{"compound": "atomic O adsorbed on hydroxylated rutile SnO2(110), with 4.7 terminal OH and 4.7 bridging OH per nm²", "system": "θ = 0.78 nm⁻²", "method": "r2SCAN+rVV10", "remark": "at best metastable, as a reacted form is lower in r2SCAN+rVV10; a bond of the surface opens", "shortest bond from adsorbate O to surface Sn [Å]": 2.02, "minimum O_ads–O_surf bond length [Å]": 1.45}
{"compound": "reaction Rh(Me-amd)(CO)2* → Rh(CO)2* + Me-amd* on Al/Rh-terminated RhAl(110)", "system": "Me-amd: N,N'-dimethylacetamidinate", "method": "r2SCAN+rVV10//rev-vdW-DF2", "remark": "this method puts whole depositions too far uphill", "surface reaction energy ΔE, each adsorbate in its own cell [eV]": -0.75}